compound	symmetry	theory	remark	net magnetic moment μ [μB per atom]
Zr3As	No. 86	DFT-r2SCAN	-	0.00
Li2BaMnV2O8	No. 147	r2SCAN+U	the magnetic order is undecided	0.00
Sc2InSe	No. 129	r2SCAN+rVV10	-	0.00
Tl2VO3	Cmc21	r2SCAN+U	the magnetic order is undecided	0.08
AcHf2N3	No. 194	DFT-r2SCAN	-	0.00
Zr2Se3S3	Pm	optB86b-vdW	-	0.00
ordered Mg0.125Zn0.875InPS	No. 1	DFT-HSE06	-	0.00
Ba2ZnV2O8	No. 14	r2SCAN+U	-	0.00
SrCaN	No. 160	DFT-r2SCAN	-	0.00
double perovskite Sr2ScTaO6	No. 14	DFT-HSE06	-	0.00
Rb2TiO3	No. 64	r2SCAN+rVV10	-	0.00
Li4Cu3Ni3Te2O16	R32	DFT-r2SCAN	the magnetic order is undecided	0.25
BiIn31Se32S16	No. 8	HSEsol	-	0.00
wurtzite GaAs	P63mc	HSE06+D3	-	0.00
Y2CuTe	No. 63	r2SCAN+rVV10	-	0.00
ScNi3Ga2	C2/m	DFT-r2SCAN	-	0.00
Os3PtAl4	No. 47	DFT-r2SCAN	-	0.00
Sc15RhC8	No. 156	DFT-r2SCAN	-	0.01
Nb5Se4	No. 87	r2SCAN+rVV10	-	0.00
CsTbCdTe3	Cmcm	HSE06+D3	4f moments left out	0.00
NaCl-type TmSb	-	DFT-r2SCAN	4f moments left out	0.00
ScTi3N4	No. 166	DFT-r2SCAN	-	0.00
BaTi6O13	No. 2	DFT-HSE06	-	0.00
BiTa63N64	Fm-3m	DFT-r2SCAN	-	0.00